Calculated properties

AlN (aluminum nitride), Y-on-Al substitution complexed with the Al vacancy, N↑ − N↓ equivalent to 1 μB at q = -2 and 0 μB at q = -3, higher-lying local minimum at q = -2 | r²SCAN (remark: this method missed its lab check) | E(3−/2−) - E_VBM 2.23 eV | E_CBM - E(3−/2−) 2.67 eV
the reaction CH3CH2CH2C* → CH3CH2CHC* + H* on Si-terminated hexagonal MoSi2(10-11) | harmonic transition-state theory on RPBE//rev-vdW-DF2 | log10 of the forward rate coefficient in s⁻¹ at 200 °C 8.4 | log10 of the forward rate coefficient in s⁻¹ at 300 °C 9.1 | log10 of the forward rate coefficient in s⁻¹ at 400 °C 9.7 | 300 °C reverse rate constant per site at unit coverages, log10(k/s⁻¹) 8.1
gas-phase dissociation ZnEt2(AsH3) → ZnEt2 + AsH3 | B2GP-PLYP-D3(BJ)//ωB97X-D3(BJ) (remark: not checked against measurements) | bond dissociation energy at 0 K 0.13 eV
fluorinated monoclinic HfO2(-111) surface at a F coverage of 18.3 nm⁻², reaction Hf(OCH3)2* + F* + CH3OH(g) → Hf(OCH3)3* + HF(g) at a top Hf atom (originally bonded to already come out onto the surface, 6.3 Å from its site, and has 6 F), surface: rebuilt, cell area: 1.31 nm² | rev-vdW-DF2//r2SCAN+rVV10 (remark: not checked against measurements; includes a rearrangement of the surface; the surface has many rebuilt forms, and lower ones may exist; the surface is metastable, as it has a lower form) | reaction energy for uptake of the ligand 0.18 eV